Calculated properties

According to PBEsol+D3(BJ), GaAl3As2BiSb (Cm) has a ΔH_mix relative to GaAl3As2Sb2 (Cm) and GaAl3As2Bi2 (Cm) of 2.280 meV/atom.